Calculated properties

WMoO6 [Amm2], sheet, 1 layer; revPBE (remark: doubtful); EA: 7.82 eV
C40 TaSi2 (0001) [P6422, #181], film thickness 10.9 Å; r2SCAN+rVV10; work function: 4.23 eV; vs measured: TaSi2 (P6222): work function 4.71 eV (298 K)
HfTi2NbN4 [P3m1, #156], Hf_Ti⁰ (site 2 of 2), 32-atom host supercell; PBE; average DOS within approximately ±0.4 eV of the Fermi level: 0.385 states/eV per atom
2H-WTe2 [P63/mmc, #194], two-dimensional (2D) nanosheet, 3-layer stack; rev-vdW-DF2; ionisation energy: 4.81 eV
TiSiC2 [R3m]; HSEsol; calculated largest gap near EF: 2.062 eV; calculated HOMO-LUMO energy gap ΔEHL: 2.062 eV
CsCl-type AlRh, Zn_Al, substituted fraction x = 1/16; PBE; lattice constant a: 3.002 Å; doped-site bond distance d_avg, averaged over the 8 nearest neighbours: 2.626 Å; ΔV/V (per-atom volumes): 0.013 %
Ta2WSi6 [C222], (001) surface, 6.5 Å film; PBE; average DOS within approximately ±0.2 eV of the Fermi level: 0.767 states/eV per atom
cubic perovskite SrHfO3, Bi_Hf, substituted fraction x = 1/8; PBEsol (remark: doubtful); M_tot per cell: 0.407 μB; maximum local spin moment: 0.099 μB
Mo3S4Se2, sheet; PBEsol; lattice constant a: 3.182 Å; unit-cell edge length b: 16.50 Å; thickness between the outermost atoms: 3.459 Å
Ge2SiN4 [R3m], In substituting for Ge (4-fold site), 1 in 8; PBEsol; lattice constant a: 5.766 Å; lattice constant c: 14.18 Å; doped-site bond distance d_avg, averaged over the 4 nearest neighbours: 2.025 Å; ΔV/V (per-atom volumes): 3.588 %
Ru5Rh2 (100) [C2/m, #12], film thickness 4.4 Å; r2SCAN+SOC; work function: 4.69 eV
K2NaSbS4 [I-42m, #121]; r2SCAN; bulk modulus B: 20 GPa
Nb4CN2 (100) [I4/mmm, #139], film thickness 6.6 Å; PBE; γ_surf: 1.63 J/m2
C15 CeAl2, Ce_Al⁰, 24-atom host supercell; PBEsol; mean outward NN displacement Δr around the defect: 0.137 Å; displacement d_max of the most displaced host atom: 0.153 Å
Sb, (11-20)-oriented film, thickness ≈ 9 Å, Sn substituted for the outermost Sb; PBE; average DOS within approximately ±0.2 eV of the Fermi level: 0.527 states/eV per atom
MgO [Fm-3m], (001) surface, 8.4 Å film; PBEsol; ionisation energy: 5.28 eV; vs measured: MgO (Fm-3m): ionisation energy 9.1 eV (UPS)
RuAl2 [I4/mmm, #139], H_i⁰, 27-atom supercell, Al-rich conditions; r2SCAN; ΔEf: 1.09 eV
orthorhombic GeS [Pnma], Br substituting for S, under +1.2% of biaxial strain in the (100) plane, 25% Br; rev-vdW-DF2; calculated largest gap near EF: 0.338 eV; calculated HOMO-LUMO energy gap ΔEHL: 0.000 eV; vs measured: undoped GeS (Pnma): band gap 1.8 eV (300 K)
CGeSi6 [P3m1], (11-20) surface, 7.4 Å film; PBE; ionisation energy: 4.96 eV
Ga2AlP2As (100) [I-4m2, #119], film thickness 7.8 Å; HSE06@PBE; calculated minimum vertical band gap: 2.384 eV
BeZn2S3 [P3m1], (11-20) surface, 3.7 Å film; PBEsol; ionisation energy: 6.38 eV
ordered W0.5Mo0.5S0.5Se1.5 [P3m1, #156]; HSE03; calculated largest gap near EF: 1.106 eV; calculated HOMO-LUMO energy gap ΔEHL: 1.106 eV
Li2Au5 (100) [C2/m, #12], film thickness 4.7 Å; PBEsol; avg. NN distance rNN: 2.760 Å; film thickness t from the outermost nuclear positions: 3.958 Å; minimum atomic pair distance r_min: 2.750 Å
ScAl2InO6 [R3]; MACE-MPA-0+D3(BJ) (machine-learned potential); bulk modulus B: 197 GPa
Cu2InAl3 [Fmm2], (110) surface, 8.6 Å film; PET-OMat-S (machine-learned potential); γ_surf: 0.83 J/m2
Cd4Zn2Se3Te3 [Cm], Al substituting for Cd (site 4 of 4), 12.5% Al; PBE; lattice constant a: 16.34 Å; unit-cell edge length b: 4.441 Å; lattice constant c: 10.50 Å; doped-site bond distance d_avg, averaged over the 4 nearest neighbours: 2.542 Å; ΔV/V (per-atom volumes): -0.339 %
CsCl-type GdZn (110), film thickness 5.0 Å; PBEsol; avg. NN distance rNN: 2.956 Å; film thickness t from the outermost nuclear positions: 2.772 Å; minimum atomic pair distance r_min: 2.956 Å
Li2Sr2CTe [Pmn21, #31]; PBEsol; lattice constant a: 4.110 Å; unit-cell edge length b: 7.514 Å; lattice constant c: 8.453 Å; density: 4.182 g/cm³; avg. NN distance rNN: 2.526 Å; minimum atomic pair distance r_min: 2.223 Å
W3Ti5Si6Ge2 [Pmm2, #25], As_Si (next to 2 Ge, 4 Si, 3 Ti and 3 W), with 16.7% arsenic; r2SCAN; average DOS within approximately ±0.4 eV of the Fermi level: 0.460 states/eV per atom
BiGaTa2Se8 [P2, #3], two-dimensional (2D) nanosheet, 2-layer stack; PBE+D3(BJ); cleaving energy: 0.39 J/m2
PdTeSe [P3m1]; PET-OMat-S (machine-learned potential); atomic volume: 22.8 A^3/atom
CoCu3 [Pm-3m, #221]; PBEsol; lattice constant a: 3.545 Å; density: 9.306 g/cm³; avg. NN distance rNN: 2.506 Å; minimum atomic pair distance r_min: 2.506 Å